DFT results

Formula; Case; Functional; Remark; Result
OH-terminated amorphous HfO2 (6.7 OH nm⁻²); "reaction O-H* + GaMe3 → O-GaMe2* + CH4 (GaMe3 = trimethylgallium) at a full inhibitor layer of aniline (bound by aniline + OH* → C6H6N* + H2O; 4.2 per nm²), surface cell area 1.19 nm², p = 10 Pa"; transition-state theory on r2SCAN+rVV10; "not checked against measurements; one patch of a glass that a learned potential made; with estimated vibrations"; "base-10 logarithm of the per-site net rate in s⁻¹ at 150 °C, assuming no competing reactions -12.6; base-10 logarithm of the per-site net rate in s⁻¹ at 250 °C, assuming no competing reactions -10.9; base-10 logarithm of the per-site net rate in s⁻¹ at 350 °C, assuming no competing reactions -9.8"
methylated amorphous SiO2 (a model of SiOCH), with 2.8 Si-CH3 and 1.4 OH per nm², carrying the product of O-H* + Mo(NMe2)4 → O-Mo(NMe2)3* + HNMe2; reaction Mo(NMe2)3* + H2 → MoH(NMe2)2* + HNMe2, surface cell area 1.45 nm², p = 10 Pa; transition-state theory on rev-vdW-DF2//r2SCAN+rVV10; "not checked against measurements; a structure isn't fully relaxed; one patch of a glass that a learned potential made; the reference surface isn't in its lowest form; the reference surface relaxed to a lower form; the slab may have a lower form"; "lg(k_rev/s⁻¹), T = 250 °C 4.7; −k_B d ln k_des/d(1/T) of the gaseous product at 250 °C 0.63 eV; log10 k_des (k_des in s⁻¹) for the gaseous product at 250 °C 11.2"
clean (0001) surface of ruthenium; "(tert-butylimido)tris(dimethylamido)tantalum adsorbed on a full inhibitor layer of (dimethylamino)trimethylsilane (bound by SiMe3(NMe2) → SiC5H14N* + ½ H2; 1.9 per nm²), supercell area of 1.57 nm²"; transition-state theory on optB88-vdW//r2SCAN+rVV10; "not checked against measurements; with estimated vibrations"; "log10 of the first-order rate constant for molecular desorption in s⁻¹ at 150 °C 9.6; log10 of the first-order rate constant for molecular desorption in s⁻¹ at 250 °C 11.6; log10 of the first-order rate constant for molecular desorption in s⁻¹ at 350 °C 12.9"
bare W(110); "reaction [C4H9S]* + AlCl3 → Cl* + [C4H9S]AlCl2* at a full inhibitor layer of butanethiol (bound by BuSH → C4H9S* + ½ H2; 6.1 per nm²), 1.48 nm² cell, gas at 10 Pa"; transition-state theory on r2SCAN+rVV10; "not checked against measurements; from a constrained structure, not a true saddle; the top may be a constrained point on the way into the layer; with estimated vibrations"; "log10 of the pre-exponential factor for the reaction from the adsorbed state in s⁻¹ at 250 °C 12.8; log10 of the first-order rate constant for reaction of the adsorbed species, in s⁻¹, at 250 °C -15.3"
TiN(100) (clean surface); "reaction Mo(CO)6 → Mo(CO)5* + CO* at a full inhibitor layer of thiophene (bound by thiophene → C4H3S* + ½ H2; 3.9 per nm²), less one molecule per cell,, surface cell area 1.78 nm², p = 10 Pa"; transition-state theory on optB88-vdW//r2SCAN+rVV10; "not checked against measurements; the inhibitors move aside, over an unknown barrier; with estimated vibrations"; "Arrhenius activation energy of the surface reaction starting from the adsorbed state at 250 °C 1.08 eV; log10 of the first-order rate constant for reaction of the adsorbed species, in s⁻¹, at 250 °C 2.6; base-10 logarithm of the per-site forward rate in s⁻¹ at 250 °C, assuming no reverse reaction -1.1"